Calculated properties

compound  symmetry  case  method  distance between the Mo-Mo neighbours that the load stretches most (at 12.5% tensile strain) [Å]  distance between the Mo-Mo neighbours that the load stretches most (at 15% tensile strain) [Å]
Mo  Im-3m  under a constant hydrostatic tension of 2 GPa, in tension along [100], other stresses relaxed, stress and strain counted from the hydrostatic state  r²SCAN  3.554  3.633